crystal; system; functional; remark; N-O distance (breaking bond) [Å]; N-O Mayer bond order (breaking bond); Ir-O distance (forming bond) [Å]; Ir-O Mayer bond order (forming bond)
transition state of the gas-phase oxygen transfer Ir(C2H4)(acac) + N2O → IrO(C2H4)(acac) + N2; "singlet path; acac: acetylacetonate"; ωB97X-D3(BJ); spin-contaminated; 1.31; 1.10; 1.98; 0.66